Computed values

Crystal	Symmetry	Method	Formation energy [eV atom⁻¹]
InPd2Pt	P4/mmm	vdW-DF3-opt2	-0.41